- nitratine (sodium nitrate) (R-3c, #167): r2SCAN bulk modulus 32 GPa [lab value: bulk modulus = 26.2 GPa]
- Tl4Pd11NiH3 (Pmmm, #47): r2SCAN bulk modulus 150 GPa
- SnCoTh (P4/nmm, #129): r2SCAN bulk modulus 79 GPa
- OsZrSi (P-62m, #189): r2SCAN bulk modulus 225 GPa
- Ti2Fe4GeSb (P4/mmm): r2SCAN bulk modulus 137 GPa
- Mo4Ga2O9 (P-3, #147): r2SCAN+U bulk modulus 208 GPa
- Be8Co2MgSi (P-4m2, #115): r2SCAN bulk modulus 151 GPa
- Ru3Ir (P63/mmc): r2SCAN bulk modulus 349 GPa
- Pd2NiCo (Fm-3m, #225): r2SCAN bulk modulus 184 GPa
- hexagonal rubidium hexafluorogermanate (P63mc, #186): r2SCAN bulk modulus 25 GPa
- Mn2TiZrGe2 (Pmc21, #26): r2SCAN bulk modulus 119 GPa
- AlGa2As3 (Cc, #9): r2SCAN bulk modulus 74 GPa
- PdNi4 (I4/mmm, #139): r2SCAN+rVV10 bulk modulus 217 GPa
- PtNi8 (P-3m1, #164): r2SCAN bulk modulus 214 GPa
- CoYSi (P63/mmc, #194): r2SCAN bulk modulus 114 GPa
- KCaFeRu3P4 (Pmm2): r2SCAN bulk modulus 72 GPa